Computed values

With r2SCAN ΔSCF on r2SCAN+rVV10 geometries, we obtain for a C atom (in C4H12NSi; bonded to 3 H and C; one of 2 alike) of the adsorbed product of the step O-H* + SiH2(NEt2)2 → O-SiH2(NEt2)* + HNEt2 on hydroxylated wurtzite-phase ZnO(10$\bar{1}$0) carrying 3.0 terminal and 3.0 bridging OH with 3.0 co-adsorbed H$_{2}$O per nm² (θ = 0.75 nm⁻²) (remark: not checked against measurements; the product may have lower forms) a C 1s core-level shift (CLS) relative to C bonded to 3 H and C in gas-phase SiH2(NEt2)2 of -0.80 eV, an initial-state part of the C 1s shift (relative to C bonded to 3 H and C in gaseous SiH2(NEt2)2) of -0.10 eV and a final-state (screening) part of the C 1s shift (relative to C bonded to 3 H and C in gaseous SiH2(NEt2)2) of -0.70 eV.
With rev-vdW-DF2//r2SCAN+rVV10, we obtain for the reaction O-SiH2(SiH3)* + H2O → O-SiH2(OH)* + SiH4 (co-reactant's ligand exchange; following O-H* + Si3H8 → O-SiH2(SiH3)* + SiH4; the grafted Si is bonded to one O of the surface) on α-cristobalite SiO$_{2}$(101) at a hydroxyl coverage of 4.9 nm⁻² (one OH per silanol Si) (in-plane supercell area of 1.63 nm²) (remark: not checked against measurements) an adsorption energy prior to reaction (negative values indicate binding) of -0.67 eV, an overall reaction energy ΔE (isolated reactants → isolated products) of -1.31 eV, a net energy change from isolated reactants to isolated products at the most favorable site examined of -1.36 eV, a reaction energy from isolated reactants to adsorbed products (before desorption) of -1.56 eV and an energy change on desorption of the product molecule (adsorbed → gas) of 0.25 eV.
Calculations on the removal of one surface atom as NH3(g) on amorphous Si$_{3}$N$_{4}$ model with F and NH, rearranged, after 3.4 HF per square nanometre have adsorbed (surface area of 1.16 nm² per cell) with r2SCAN+rVV10 (remark: not checked against measurements; a rebuilt layer, which a real surface needn't reach; an upper bound; one patch of a glass that a learned potential made) yield a removal energy at the easiest site found, with any ligands taken from the surface of 0.76 eV.
Calculations on the point defect Ar$_{i}$ in argutite (germania) (under the most favourable growth conditions for the dopant, Δμ_Ar = 0 eV relative to the elemental phase) with r2SCAN with HSE06 band edges (remark: a lower state may be missing; not checked against measurements) yield a defect formation energy ΔH$_{D}$,q (q = +1, E$_{F}$ = E$_{V}$) of 9.78 eV and a defect formation energy ΔH$_{D}$,q (q = 0, E$_{F}$ = E$_{V}$) of 11.35 eV.